{"compound": "a-In-Zn-O (cation ratio In:Zn = 1:1)", "system": "O atom (bonded to 1 In and 4 Zn; 3.71 Å from the defect) at interstitial H (charge -1; as H on metal; nearest metals Zn at 1.7 Å, Zn at 1.8 Å, In at 2.8 Å, Zn at 2.9 Å and Zn at 3.1 Å)", "method": "r2SCAN", "remark": "such values missed their lab check; a learned potential made the glass; usually not the lowest form at this charge", "¹⁷O quadrupolar coupling constant C_Q [MHz]": 2.97, "quadrupole asymmetry parameter η": 0.26}
{"compound": "the gas-phase reaction TaCl3(OiPr)2 → TaCl3(OiPr) + OiPr", "method": "r2SCAN-D4//PBE0-D3(BJ)", "remark": "not checked against measurements", "DH_298 (bond dissociation enthalpy) [kJ mol⁻¹]": 403.1}
{"compound": "Rh (rhodium)", "space_group": "Fm3̄m", "system": "(3 1̄ 1) free surface, vicinal to (100), no surface reconstruction", "method": "PBEsol", "remark": "not checked against measurements", "WF [eV]": 4.9}
{"compound": "Ti at the coincidence interface of Mo(001) with TiN(001)", "system": "one solute atom per 0.79 nm², matched at 8:9 surface cells, rotated by 45°, TiN strained by -0.7% and -0.7%", "method": "RPBE", "remark": "not checked against measurements; an idealized interface, with no sites tried inside the TiN", "minimum segregation energy over all sites, relative to a substitutional site in bulk Mo (negative if bound) [eV]": -0.26}
{"compound": "N diffusion along the Σ3 (112)[1-10] symmetric tilt grain boundary in bcc Mo", "method": "RPBE", "remark": "the same calculation in r2SCAN missed its lab check", "energy of substitutional N above the most favourable N configuration there [eV]": 1.84, "relative stability of the N interstitial (energy above the lowest-energy N state there) [eV]": 0.00}
{"compound": "gaseous RuCl2(CO)", "system": "name: carbonyldichlororuthenium", "method": "B2GP-PLYP-D3(BJ)//ωB97X-D3(BJ)", "remark": "not checked against measurements; a ground state's spin is unsure", "adiabatic ionization energy [eV]": 9.19}
{"compound": "Al1 Pt3", "space_group": "P4/mbm", "system": "cell and coordinates from the r²SCAN meta-GGA", "method": "r2SCAN+SOC + Boltzmann transport with a constant relaxation time", "remark": "the same calculation in r2SCAN missed its lab check on Hall coefficients for a constant mean free path; the mean Hall coefficient's sign depends on the scattering that is assumed", "ordinary low-field Hall coefficient RH for B ∥ a at 295 K (negative for electrons) [×10⁻¹⁰ m³/C]": 2.77, "RH (ordinary, B → 0, B ∥ c, T = 295 K, negative if electron-like) [×10⁻¹⁰ m³/C]": 5.47, "direction-averaged initial slope dρ_H/dB of the ordinary Hall resistivity at 295 K (negative if electron-like) [×10⁻¹⁰ m³/C]": 3.67}
{"compound": "reaction SiIOH* → OH* + SiI* on Ru/Si-terminated CsCl-type RuSi(110)", "method": "optB88-vdW//rev-vdW-DF2", "remark": "not checked against measurements", "ΔE of reaction with adsorbates at infinite separation [eV]": 0.64}
{"compound": "4H-SiC(112̄0) slab with H atoms on the remaining surface sites", "system": "band of the umbrella of SiH3 bonded to C (mixed with the bend of SiH bonded to three C; one mode per cell) at the reacting site after the step SiH4(g) → SiH3* + H* (at two bonded surface atoms (bare Si and bare C)), in-plane cell area of 1.1 nm²", "method": "r2SCAN+rVV10", "remark": "the product may have lower forms", "portion of the band attributable to the stated motion [%]": 75}
{"compound": "an isolated pair of neutral He and S atoms", "system": "lowest electronic state found, positive if the S end is positive", "method": "scalar-relativistic r2SCAN", "μ at 0.05 Å separation [D]": -0.33, "μ at 0.07 Å separation [D]": -0.56, "μ at 0.1 Å separation [D]": -0.81, "μ at 0.125 Å separation [D]": -0.91, "μ at 0.15 Å separation [D]": -0.92, "μ at 0.2 Å separation [D]": -0.77}
{"compound": "OBO_ads on ruthenium (0001)", "method": "RPBE//rev-vdW-DF2", "remark": "the same calculation in rev-vdW-DF2 missed its lab check", "ΔEf (vs. H₂O(g), BH₃(g), H₂(g)) [eV]": -2.03}
{"compound": "bare C54-TiSi2(001)", "system": "pyridine adsorbed, 1.57 nm² cell", "method": "optB88-vdW//r2SCAN+rVV10", "remark": "not checked against measurements; the slab has a lower form", "E_ads of the molecule (negative = bound) [eV]": -1.42}